| Formula | Case | Theory | Remark | Result |
|---|---|---|---|---|
| loss of one H atom from adsorbed Ru(OH) to the Ru(0001) surface, leaving RuO* and H* | - | rev-vdW-DF2 | this method puts whole depositions too far uphill | reaction energy for separately adsorbed reactants and products 0.10 eV |
| Si2Cl6* dissociation to 2 SiCl3* on the Co/Si termination of CoSi(100) | - | rev-vdW-DF2 | not checked against measurements | reaction energy for separately adsorbed reactants and products -1.21 eV |
| the reaction Al(acac)(CH3)2* → Al(CH3)2* + acac* on Mo(321) | acac: acetylacetonate | optB88-vdW//rev-vdW-DF2 | this method puts whole depositions too far uphill | reaction energy for separately adsorbed reactants and products 0.08 eV |
| SiCl3F(a) → SiCl3(a) + F(a) on the Si-terminated (112) face of the tetragonal polymorph of MoSi2 | - | RPBE//rev-vdW-DF2 | not checked against measurements | reaction energy for separately adsorbed reactants and products -1.16 eV |
| amorphous silicon oxycarbide with 9% C and no H (modelled as Si42C10O64) | reaction Si-C + HF → Si-F + H-C of one molecule with one Si-C bond, at one 2.05 Å bond picked for a low transition state, with the attacked Si bonded to 2 O and 2 C, and the leaving C to 4 Si at angles of 100°, 101° and 113° to the bond | r2SCAN on r2SCAN+rVV10 geometries | the same calculation in r2SCAN+rVV10 missed its lab check on reaction energies; the glass is a bond-switching model | reaction energy ΔE referenced to the isolated molecule and the bare glass, negative if favorable -1.35 eV |
| clean (100)-oriented TiN surface | reaction MoCl5 → MoCl4* + Cl*, 1.16 nm² cell | rev-vdW-DF2//r2SCAN+rVV10 | not checked against measurements | adsorbed-product state energy with respect to the isolated reactants -5.97 eV |
| amorphous SiO2 with 4.1 OH/nm² | reaction [C6H4N3]* + MoO2Cl2 → Cl* + [C6H4N3]MoO2Cl at a full inhibitor layer of benzotriazole (bound by benzotriazole + OH* → C6H4N3* + H2O; 2.1 per nm²), 1.45 nm² cell | rev-vdW-DF2//r2SCAN+rVV10 | not checked against measurements; one patch of a glass that a learned potential made; the slab has a lower form | adsorbed-product state energy with respect to the isolated reactants -0.15 eV; ΔE, separated reactants → separated products 0.61 eV |
| amorphous HfO2 with 6.7 OH/nm² | reaction Hf(OtBu)4 → Hf(OtBu)3* + OtBu* (Hf(OtBu)4 = tetrakis(tert-butoxo)hafnium), 2.39 nm² cell | r2SCAN+rVV10 | not checked against measurements; one patch of a glass that a learned potential made | reaction energy from the separated reactants to the adsorbed products, with the surface annealed -1.97 eV |
| the reaction N(CH3)2* + N2H4* → HN(CH3)2* + NH2NH* on W(110) | - | RPBE//rev-vdW-DF2 | not checked against measurements | reaction energy for separately adsorbed reactants and products -0.73 eV |
| surface step RuCl2(CO)3* + H* ⟶ RuCl(CO)3* + HCl* on RuAl(100) terminated by Al | - | RPBE//rev-vdW-DF2 | this method puts whole depositions too far uphill | reaction energy for separately adsorbed reactants and products 1.28 eV |
| elementary step CH3CH* + O* → CH2CH* + OH* on Ir(211) | - | rev-vdW-DF2 | not checked against measurements | reaction energy for separately adsorbed reactants and products -0.27 eV |
| bare Cu(111) | reaction [CH3S]* + HfCl4 → Cl* + [CH3S]HfCl3 at a full inhibitor layer of methanethiol (bound by MeSH → CH3S* + ½ H2; 6.1 per nm²), less one molecule per cell,, 1.48 nm² cell | optB88-vdW//r2SCAN+rVV10 | not checked against measurements | ΔE, separated reactants → separated products 0.63 eV |
| the reaction MoO(OH)Cl2* → MoO(OH)Cl* + Cl* on Mo/N-terminated β-Mo2N(001) | - | optB88-vdW//rev-vdW-DF2 | this method puts whole depositions too far uphill | reaction energy for separately adsorbed reactants and products 0.17 eV |
| reaction Ta((CH3)3CN)(N(CH3)2)2* → Ta(N(CH3)2)2* + (CH3)3CN* on N-terminated ε-TaN(10-11) | - | r2SCAN+rVV10//rev-vdW-DF2 | this method puts whole depositions too far uphill | reaction energy for separately adsorbed reactants and products 0.06 eV |
| glassy AlOF | ligand transfer F* + AlCl(CH3)2 → CH3* + AlFCl(CH3), which hands CH3 to a top Al atom (originally bonded to 4 F and 2 O), 1.39 nm² cell | HSE06-D3(BJ)//r2SCAN+rVV10 | not checked against measurements; one site of one small amorphous model; the starting site has a lower form | E_rxn, isolated reactants to isolated products 0.26 eV; final-state energy before desorption, relative to the separated reactants -1.98 eV; product desorption energy 2.23 eV |
| elementary step *SiHN(C(CH3)(NCH(CH3)2))(CH(CH3)2) → *SiN(C(CH3)(NCH(CH3)2))(CH(CH3)2) + *H on δ-Ni2Si(100) (Ni-terminated, axes b < a < c) | - | RPBE//rev-vdW-DF2 | not checked against measurements; the surface itself rearranges | reaction energy for separately adsorbed reactants and products -0.48 eV |
| the reaction Ni(CH2CHCH2)(Cp)* → Ni(cyclo[CCHCHCHCH])(CH2CHCH2)* + H* on Ni(111) | - | rev-vdW-DF2 | this method puts whole depositions too far uphill | reaction energy for separately adsorbed reactants and products -1.73 eV |
| surface reaction CH3N(C)CH2CH2N(CH)CH3_ads → CH3N(C)CH2CH2N(C)CH3_ads + H_ads on CoAl(110), Al/Co termination | - | optB88-vdW//rev-vdW-DF2 | not checked against measurements | reaction energy for separately adsorbed reactants and products -0.82 eV |
| clean (11-20) face of GaN | reaction Ge (adatom) + Ga (top layer) → Ge (top layer) + Ga (adatom) (an adatom's exchange into the top layer), 1.14 nm² cell | ωB97M-V//r2SCAN+rVV10 | not checked against measurements | ΔE_rxn -0.56 eV |
| H-elimination step BH2N(C(CH3)(NCH3))(CH3)(ad) → BHN(C(CH3)(NCH3))(CH3)(ad) + H(ad) on Co(0001) | - | RPBE//rev-vdW-DF2 | not checked against measurements | reaction energy for separately adsorbed reactants and products 0.43 eV |
| conversion of Al(CH3CH(CH2)CH3)F(ad) to AlF(ad) + CH3CH(CH2)CH3(ad) on the mixed Al/Rh termination of RhAl(110) | - | RPBE//rev-vdW-DF2 | this method puts whole depositions too far uphill | reaction energy for separately adsorbed reactants and products 0.27 eV |
| GeS2 glass | reaction Ge-S + HF → Ge-F + H-S of one molecule with one Ge-S bond, lowest found in a search over such bonds | PBE0-D3(BJ) on r2SCAN+rVV10 geometries | the same calculation in r2SCAN+rVV10 missed its lab check on reaction energies; a learned potential made the glass; the attacked bond doesn't fully break | reaction energy ΔE referenced to the isolated molecule and the bare glass, negative if favorable -0.70 eV |
| Si(100) (2×1) reconstructed surface with every dimer atom capped by one H | reaction Mo(CO)6 → Mo(CO)5* + CO, 1.18 nm² cell | HSE06-D3(BJ)//r2SCAN+rVV10 | not checked against measurements | adsorbed-product state energy with respect to the isolated reactants 0.10 eV; ΔE, separated reactants → separated products 0.34 eV; desorption energy of the gaseous by-product 0.24 eV |
| otherwise hydrogen-covered germanium (001)-(2×1) surface | reaction Ga(CH3)2* + H* → GaCH3* + CH4(g) (elimination from an adsorbed fragment; the group's CH3 leaves with the other site's H) at neighbouring atoms of two dimers in one row (Ge-Ga(CH3)2 and Ge-H), 2.56 nm² cell | ωB97M-V//r2SCAN+rVV10 | not checked against measurements | reaction energy ΔE_r to the isolated products 0.42 eV; reaction energy to the adsorbed products, before desorption 0.38 eV; desorption energy of the gaseous product 0.04 eV |
| the reaction Sc(Me-amd)* → Sc* + Me-amd* on Sc/Si-terminated ScSi(010) (axes c < a < b) | Me-amd: N,N'-dimethylacetamidinate | rev-vdW-DF2 | this method puts whole depositions too far uphill; the program warned about an electronic state | reaction energy for separately adsorbed reactants and products 1.00 eV |
| Cl atom transfer from adsorbed SiCl4 to the Si-terminated Mo3Si(110) surface, leaving SiCl3* | - | r2SCAN+rVV10//rev-vdW-DF2 | not checked against measurements | reaction energy for separately adsorbed reactants and products -1.04 eV |
| (010) surface of fluorinated β-Ga2O3, 11.6 F atoms/nm² | ligand transfer F* + Zn(C2H5)2 → C2H5* + ZnF(C2H5), which hands C2H5 to a top Ga atom (originally bonded to 3 F and 2 O), 1.37 nm² cell | HSE06-D3(BJ)//r2SCAN+rVV10 | not checked against measurements; the product has a lower form; the surface is metastable, as it has a lower form | E_rxn, isolated reactants to isolated products 0.35 eV; product desorption energy 2.30 eV |
| reaction Ni(acac)2* → Ni(acac)* + acac* on Al/Ni-terminated NiAl(110) | acac: acetylacetonate | RPBE//rev-vdW-DF2 | this method puts whole depositions too far uphill | reaction energy for separately adsorbed reactants and products -0.87 eV |
| loss of one O atom from adsorbed CH3CO to the Pt(111) surface, leaving CH3C* and O* | - | RPBE//rev-vdW-DF2 | not checked against measurements | reaction energy for separately adsorbed reactants and products 0.54 eV |
| amorphous InGaZnO4 with 6.9 OH/nm² | reaction O-H* + Si2Cl6 → O-Si(SiCl3)Cl2* + HCl (first ligand exchange; SiCl3 = trichlorosilyl), 1.16 nm² cell | rev-vdW-DF2//r2SCAN+rVV10 | not checked against measurements; one patch of a glass that a learned potential made | energy of reaction between isolated reactants and isolated products -0.75 eV; energy of the separated products relative to the separated reactants, at the best site found -0.89 eV; product-complex energy relative to the separated reactants (products adsorbed, not yet desorbed) -1.13 eV; desorption energy of the gaseous product 0.38 eV |
| amorphous Al2O3 with 7.2 OH per nm² | reaction [CH3O3S]* + MoCl5 → Cl* + [CH3O3S]MoCl4 at a full inhibitor layer of methanesulfonic acid (bound by MeSO3H + OH* → CH3SO3* + H2O; 3.6 per nm²), 1.11 nm² cell | r2SCAN+rVV10 | not checked against measurements; one patch of a glass that a learned potential made; the slab has a lower form | ΔE, separated reactants → separated products 0.67 eV |
| amorphous Si3N4 with 4.3 NH2 and 4.3 NH per nm² | reaction [C5H7O2]* + Ru(PhEt)(Et-chd) → [C5H7O2]Ru(PhEt)* + Et-chd (Ru(PhEt)(Et-chd) = (1-ethyl-1,4-cyclohexadiene)(ethylbenzene)ruthenium) at a full inhibitor layer of acetylacetone (enol) (bound by Hacac + NH2* → C5H7O2* + NH3; 3.4 per nm²), less one molecule per cell,, 1.16 nm² cell | rev-vdW-DF2//r2SCAN+rVV10 | not checked against measurements; its edge-sharing tetrahedra may be unusually reactive; one patch of a glass that a learned potential made; the slab has a lower form | ΔE, separated reactants → separated products 2.21 eV |